Calculated properties

[r²SCAN] SrPdAuGe2 (I-4m2): DOS at E_F = 0.44 per eV per atom
[r²SCAN+U+rVV10] NiO2 (nickel(IV) oxide) (P6_3/mmc): electron occupation of the 3d subshell per nickel atom = 7.9, centroid of the occupied Ni 3d PDOS (E_VBM = 0) = -3.51 eV, electron occupation of the 2p subshell per oxygen atom = 4.7, centroid of the occupied O 2p PDOS (E_VBM = 0) = -2.89 eV
[r²SCAN] K2BaCeF8 (I-4m2): EFG V_zz (F) = 4.10 ×10²¹ V/m², (V_xx − V_yy)/V_zz at the F site = 0.06
[r²SCAN] Mg3Rh2Cu3 (Pmmm): EFG V_zz (Rh) = -3.01 ×10²¹ V/m², (V_xx − V_yy)/V_zz at the Rh site = 0.86
[r²SCAN+U] CrZrTiO6 (P4_2nm): CBM effective mass = 4.50 m0
[r²SCAN] YTiAl4 (F-43m): cell volume per atom = 18 Å3/atom
[r²SCAN+rVV10] BaLaCl4 (C2/c): closest La–Cl contact distance = 2.98 Å, closest Ba–Cl contact distance = 3.14 Å
[r²SCAN+rVV10] Ca8AuBi5 (I-4): elastic tensor component C11 = 77.6 GPa, elastic tensor component C12 = 17.9 GPa, elastic tensor component C13 = 19.0 GPa, elastic tensor component C33 = 75.7 GPa, elastic tensor component C44 = 14.8 GPa, elastic tensor component C66 = 18.8 GPa
[r²SCAN] ZrAgGa2 (P4/mmm): bulk modulus K = 113 GPa
[r²SCAN+rVV10 shifted to the HSE06 gap] C7H6ClNO5 (P2_1): threshold energy for direct absorption of 1 per micrometer = 4.98 eV, theoretical onset energy in excess of the band gap E_g = 0.06 eV, threshold energy for direct absorption of 10 per micrometer = 5.05 eV, α_dir(589 nm) = 0.00 per μm, ideal PCE at 0.5 μm absorber thickness (direct transitions only) = 0.0 %
[r²SCAN+rVV10] CeCl3F (C2/m): hole effective mass at 18 degrees from the direction perpendicular to the bc plane = 1.3 m0, effective mass of holes in the b direction = 2.8 m0, hole mass 18° off the c-axis = 4.6 m0
[r²SCAN+rVV10] Cs4GeTe6 (P2_1/c): avg. Bader charge (Cs) = 0.77 e, avg. Bader charge (Ge) = 0.40 e, avg. Bader charge (Te) = -0.58 e